DFT results

[DFT (r2SCAN)] CdGa₂HfO₆ [P3̄m1], (112̄0)-oriented surface, 3.4 Å film: calculated direct band gap = 3.116 eV
[HSE12] KNaZnO2 [C2/c], (001) surface, 4.4 Å film: calculated direct band gap = 3.445 eV